BNi₂RuSc in P4/mmm was studied in r2SCAN, where its E_form equals -0.51 eV per atom.
Sc6Ru5Ge in Immm was studied in r2SCAN, where its E_form equals -0.66 eV per atom.